We ran RPA@r²SCAN on trigonal intermetallic Ti3NbAl2 (space group P-3m1) and found that its formation energy from the elements is -0.32 eV atom⁻¹.